compound  symmetry  system  functional  remark  Cu 2p BE shift referenced to the Cu_i defect with charge +1 [eV]  initial-state Cu 2p binding-energy shift with respect to the Cu interstitial with charge +1 [eV]  final-state relaxation contribution to the Cu 2p BE shift (reference: Cu interstitial at charge +1) [eV]
alpha-quartz SiO2  P3221  B on Si's site next to interstitial Cu, charge 0, atom: Cu with 4 O at 2.00 to 2.41 Å and 1 B at 2.59 Å, part of the defect  r²SCAN ΔSCF  such values missed their lab check, which had only other elements  -1.61  -1.63  0.02